{"formula": "the reaction Al(CH3CH(CH2)CH3)(iPr-amd)* → Al(CH3CH(CH2)CH3)* + iPr-amd* on Al/Ni-terminated NiAl(110)", "case": "iPr-amd: N,N'-diisopropylacetamidinate", "xc": "optB88-vdW//rev-vdW-DF2", "remark": "this method puts whole depositions too far uphill", "reaction energy with each species adsorbed separately [eV]": 0.53}
{"formula": "baddeleyite-type TiO2 with 5 Hf for Ti in 8 formula units", "case": "single SQS, relaxed to zero stress", "xc": "r2SCAN+rVV10", "remark": "not checked against measurements; these methods wrongly put other TiO2 phases below rutile; the baddeleyite-type cell's phonons weren't tested", "energy difference ΔE relative to the rutile structure [meV per formula unit]": -65.7}
{"formula": "gaseous ZnCl2(py)", "case": "name: dichloro(pyridine)zinc", "xc": "PBE0-D3(BJ)//ωB97X-D3(BJ)", "remark": "not checked against measurements; an electronic state is unsure", "vertical IP [eV]": 9.87}
{"formula": "polar-face SiO₂/4H-SiC structure with one Si atom near the interface replaced by C", "case": "at a depth of 5.8 Å in 4H-SiC, measured from interface 1 between its Si face (0001) and SiO₂", "xc": "TASK", "remark": "one site in one model; shallow levels aren't counted", "charge state stable throughout the bandgap of 4H-SiC [e]": 0.00}
{"formula": "amorphous oxide with a metal composition of In:Ga:Zn = 4:2:3", "case": "O atom (bonded to 2 In and 1 Zn at 1.90 to 2.17 Å), undefected host, quenched structure no. 4", "xc": "LAK on r2SCAN geometries", "remark": "such values missed their lab check; a learned potential made the glass", "¹⁷O quadrupolar coupling constant C_Q [MHz]": 5.78}
{"formula": "bare (0001) face of cobalt", "case": "reaction CoCp2 → C10H9Co* + H* (by C-H scission; CoCp2 = bis(cyclopentadienyl)cobalt) at a full inhibitor layer of aniline (bound by aniline → C6H6N* + ½ H2; 2.0 per nm²), slab cell with a surface area of 1.47 nm²", "xc": "rev-vdW-DF2//r2SCAN+rVV10", "remark": "not checked against measurements; an unconfirmed saddle; the inhibitors move aside, over an unknown barrier", "energy of the transition state with respect to the separated reactants [eV]": 0.01, "increase in TS energy caused by the inhibitor, relative to the uninhibited surface, each at its best site [eV]": 1.06}
{"formula": "IGZO", "sg": "P2/m", "case": "zinc-site lithium adjacent to zinc-site magnesium, Ga and Zn ordered in rows, charge -1, atom: Li with 5 O at 1.95 to 2.45 Å, part of the defect", "xc": "PBEsol ΔSCF on r2SCAN geometries", "remark": "such values missed their lab check, which had only other elements", "Li 1s core-level shift with respect to Li_Zn in the -1 charge state [eV]": 0.02}
{"formula": "W(110) with 8.0×10¹⁴ cm⁻² F adsorbed on the terrace", "case": "etch step *WF3 + *F → WF4(g) (the W is an adatom, and takes F from the terrace), A = 1.13 nm² per surface cell", "xc": "r2SCAN+rVV10", "remark": "a structure isn't fully relaxed", "zero-point correction to the reaction energy to the separated products [eV]": -0.02}
{"formula": "gaseous Ge(SiH3)4", "case": "name: tetrakis(silyl)germane", "xc": "CCSD(T)//ωB97X-D3(BJ)", "remark": "not checked against measurements", "adiabatic IP [eV]": 8.77, "electron affinity (adiabatic) [eV]": 0.18, "anion vertical electron detachment energy (VEDE) [eV]": 1.50}
{"formula": "gas-phase reaction CH3CH2CH2CH3 → CH3CHCHCH3 + H2", "xc": "rev-vdW-DF2//PBE0-D3(BJ)", "remark": "not checked against measurements", "reaction enthalpy ΔrH at T = 298 K [kJ mol⁻¹]": 104.1}
{"formula": "CH₃CH(CH₃)CH₃* formation via Ta(CH₃CH(CH₂)CH₃)I4* + H* → TaI₄* + CH₃CH(CH₃)CH₃* on the Al₃Ta(110) surface terminated by aluminum", "xc": "RPBE//rev-vdW-DF2", "remark": "this method puts whole depositions too far uphill", "reaction energy with each species adsorbed separately [eV]": -2.18}
{"formula": "initially bare Al(110), after adsorbing 2.2 Cl per nm²", "case": "0.90 nm² cell", "xc": "r2SCAN+rVV10", "broken back-bond count per simulation cell": 0.0}
{"formula": "a shorted capacitor of polar (Pca21) Hf0.5Zr0.5O2 (001) between Mo(111) electrodes", "case": "8 cation planes thick, ordered alloy, bcc Mo strained to fit the film, abrupt single-domain model, polarization counted from cubic fluorite", "xc": "HSE06 band edges on the r2SCAN+rVV10 line-up", "remark": "this method missed its lab check; the electrode is strained by up to 6.3%; an electrode reconstructed", "electron barrier Φe at the interface with negative bound polarization charge [eV]": 1.82, "electron barrier Φe at the interface with positive bound polarization charge [eV]": 2.61, "hole barrier height for polarization directed away from the interface [eV]": 3.96, "hole injection barrier at the electrode to which the polarization points [eV]": 3.18}
{"formula": "an isolated pair of neutral Co and Kr atoms", "case": "lowest electronic state found, relative to the separate atoms", "xc": "scalar-relativistic LDA", "remark": "not checked against measurements", "V(r = 2 Å) [eV]": 0.341, "V(r = 2.2 Å) [eV]": 0.079, "V(r = 2.4 Å) [eV]": -0.148, "V(r = 2.6 Å) [eV]": -0.199, "V(r = 2.8 Å) [eV]": -0.190}
{"formula": "wurtzite AlN doped with 16.7% La on the cation sites", "case": "biaxially strained (+2%) (0001) film, single Al₄₀La₈N₄₈ SQS, coherent polarization reversal through the layered hexagonal phase", "xc": "HSE06 on r2SCAN+rVV10 geometries", "remark": "not checked against measurements", "ferroelectric switching barrier [meV per formula unit]": 343.9}
{"formula": "splitting of a free InBr₂I molecule into neutral InBrI and Br fragments", "xc": "CCSD(T)//ωB97X-D3(BJ)", "remark": "not checked against measurements", "BDE at 0 K [eV]": 3.13}
{"formula": "hexagonal lanthanum oxide", "case": "missing oxygen atom, O sublattice position coordinated by 6 La atoms, mean separation 2.73 Å, total spin magnetization 1 μB (charge state +1), 0 μB (charge state 0)", "xc": "HSE06", "configuration coordinate displacement ΔQ for the +1/0 transition [amu^½ Å]": 2.12, "largest single-atom relaxation between charge states +1 and 0 [angstrom]": 0.08}
{"formula": "bare (110) face of molybdenum", "case": "reaction MoO2Cl2 → MoO2Cl* + Cl* at a full inhibitor layer of HCOOH (bound by HCOOH → CHO2* + ½ H2; 7.2 per nm²), less one molecule per cell,, slab cell with a surface area of 1.54 nm²", "xc": "r2SCAN+rVV10", "remark": "not checked against measurements", "energy of the transition state with respect to the separated reactants [eV]": -1.38, "Ea from the adsorbed state [eV]": 0.86, "ΔEr for forming the adsorbed products from the non-interacting reactants [eV]": -1.40}
{"formula": "MoPt2-type Ni₂V", "xc": "r2SCAN + Boltzmann transport", "remark": "this method missed its lab check", "ρa(673 K), phonon-limited [micro-ohm cm]": 23.0, "phonon-limited electrical resistivity along b at 673 K [micro-ohm cm]": 32.2, "electrical resistivity due to phonon scattering at 673 K, current along c [micro-ohm cm]": 100, "ρph,avg at 673 K (average over directions) [micro-ohm cm]": 35.5}
{"formula": "Ge_In + H near the interface of amorphous HfO₂ on amorphous In₃GaZn₂O₈", "case": "at a depth of 3.3 Å in amorphous In₃GaZn₂O₈ from interface 1", "xc": "HSE06", "remark": "one site in one model; its depth differs with its charge", "net spin magnetic moment in charge state +2 [μB]": 0.00}
{"formula": "amorphous Ta₂O₅ with 4.7×10¹⁴ OH/cm²", "case": "reaction C5H13O3Si* + H2 → C5H14O3Si + H* at a full inhibitor layer of trimethoxy(propyl)silane (bound by Si(nPr)(OMe)3 + H* → SiC5H13O2* + CH4O; 1.6 per nm²), 1.27 nm² surface unit cell, gas-phase pressure of 10 Pa", "xc": "transition-state theory on r2SCAN+rVV10", "remark": "this method missed its lab check on layers' densities and losses; one patch of a glass that a learned potential made; the slab has a lower form; with estimated vibrations", "log10 of the reaction probability at 250 °C": -23.8}
{"formula": "fluorosilicate glass (SiOF) with 7% F (modelled as Si36F8O68)", "case": "one NO molecule, at one cell's bottleneck, in a ring of 8 Si and 8 O atoms, centred 2.41 Å from the nearest atom of the undisturbed glass, closest contact N to O 2.66 Å", "xc": "r2SCAN+rVV10", "remark": "not checked against measurements; the glass is a bond-switching model; the search can miss sites where the gas takes an electron or reacts", "activation energy of permeability (peak of the lowest-barrier path across the glass, gas-phase reference) [eV]": 0.12, "diffusion barrier (highest point on the lowest-barrier path through the glass, relative to the lowest-energy site) [eV]": 0.43, "ΔE_ZPE for the barrier to permeation [eV]": 0.04}
{"formula": "zinc-blende ZnSe", "sg": "F-43m", "case": "interstitial O", "xc": "DD-RSH-CAM", "closest oxygen–selenium distance, charge state 0 [angstrom]": 1.73, "closest oxygen–zinc distance, charge state -2 [angstrom]": 1.99}
{"formula": "NH* dissociation to H* and N* on the Si-terminated NiSi₂(111) surface", "xc": "RPBE//rev-vdW-DF2", "remark": "not checked against measurements", "reaction energy with each species adsorbed separately [eV]": 0.66}
{"formula": "vitreous HfSiO₄", "case": "reaction Hf-O + H2O → Hf-OH + H-O of one molecule with one Hf-O bond, at one 2.01 Å bond picked for a low transition state, with the attacked Hf bonded to 6 O, and the leaving O to 1 Si and 1 Hf at an angle of 103° to the bond, in the product", "xc": "r2SCAN+rVV10", "remark": "a learned potential made the glass; other bonds change too; the attacked bond doesn't fully break", "distance of the departing oxygen atom from the attacked hafnium atom [angstrom]": 2.34, "Hf–O distance (attacked atom to the molecule's O) [angstrom]": 2.19, "distance between the O of the molecule and the transferred H [angstrom]": 3.07, "distance between the leaving O and the transferred H [angstrom]": 0.97}
{"formula": "amorphous Al3O3N", "case": "one Ar atom, at one cell's bottleneck, in a ring of 7 Al, 2 N and 5 O atoms, centred 0.81 Å from the nearest atom of the undisturbed glass, closest contact Ar to Al 2.39 Å, at the transition state", "xc": "r2SCAN+rVV10", "remark": "a learned potential made the glass; bonds of the glass change; a lower path may be missing", "argon partial charge from Bader analysis [e]": -0.09, "Δr_max of the host atoms [angstrom]": 1.93, "energy cost of deforming the glass [eV]": 3.82, "residual deformation energy of the host after guest removal [eV]": 1.96}
{"formula": "O-terminated TiN(111) with 1 ML O on the sites of the next N layer and H on 1/3 of the O atoms", "case": "reaction O-H* + HfCl4 → O-HfCl3* + HCl at a full inhibitor layer of trimethoxy(propyl)silane (bound by Si(nPr)(OMe)3 + H* → SiC5H13O2* + CH4O; 1.8 per nm²), less one molecule per cell,, 1.62 nm² surface unit cell, gas-phase pressure of 10 Pa", "xc": "transition-state theory on optB88-vdW//r2SCAN+rVV10", "remark": "not checked against measurements; with estimated vibrations", "Arrhenius activation energy Ea with the adsorbed state as initial state, T = 250 °C [eV]": 0.62, "lg(k/s⁻¹) for the reaction starting from the adsorbed state, 250 °C": 7.1, "log10 of the backward rate constant (s⁻¹) at 250 °C": 3.3, "Arrhenius activation energy for product desorption into the gas phase at 250 °C [eV]": 0.31, "log10 k_des (k_des in s⁻¹) for the gaseous product at 250 °C": 11.4, "log10 of the reaction probability at 250 °C": 0.0}
{"formula": "Cl-for-O substitution in amorphous In-Zn oxide with 2 In to every 1 Zn", "case": "O site, d(O–Zn) = 2.07, 2.10 Å and d(O–In) = 2.17, 2.32 Å in the pristine structure", "xc": "r²SCAN", "remark": "a learned potential made the glass; not checked against measurements; one site in one model; in a larger cell the conduction band may take its electrons; includes a lasting rearrangement of the glass", "(+1/-1) transition level below the conduction band [eV]": -1.78}
{"formula": "GaF₃(011̄2) surface at its five-coordinated site", "case": "reaction GaCl2* + F* + HCl(g) → GaCl3* + HF(g) at a top Ga atom (originally bonded to 5 F), A = 2.01 nm² per surface cell", "xc": "ωB97M-V//r2SCAN+rVV10", "remark": "not checked against measurements; a state may be metastable", "reaction energy of ligand uptake [eV]": 0.68}
{"formula": "Pt(111) with adsorbed WF₆ and no other surface species or termination layer", "case": "coverage 0.94 × 10¹⁴ cm⁻², molecular state", "xc": "r2SCAN+rVV10", "remark": "this method missed its lab check; the program warned about an electronic state", "electronic adsorption energy ΔE_ads, exothermic negative [eV]": -0.44}
{"formula": "α-GeSe", "sg": "Pnma", "case": "Al on Ge's site", "xc": "r2SCAN+rVV10 with HSE06 band edges", "remark": "this method missed its lab check on levels", "0–0 transition energy for hole capture starting from charge state -1 [eV]": 0.75, "lattice relaxation energy for hole capture by the -1 charge state [eV]": 0.43, "average vibrational quantum for hole capture by a center of charge -1 [meV]": 12, "lower-bound estimate of the Huang–Rhys parameter S for hole trapping in charge state -1": 35.2, "crossing-point barrier for nonradiative multiphonon hole capture by the center in charge state -1 [eV]": 0.06}
{"formula": "Ti-site-substituted BaTiO₃ in the perovskite structure (3 Hf per 8 f.u.)", "case": "one SQS realization, zero-stress geometry, s.g. Cm", "xc": "r2SCAN+rVV10", "remark": "not checked against measurements", "average length of the bonds to barium [angstrom]": 2.876, "minimum Ba bond distance d_min [angstrom]": 2.785, "effective number of nearest neighbors around Ba": 11.9, "maximum deviation of barium from its ideal crystallographic position [angstrom]": 0.11, "average length of the bonds to hafnium [angstrom]": 2.073, "minimum Hf bond distance d_min [angstrom]": 2.032}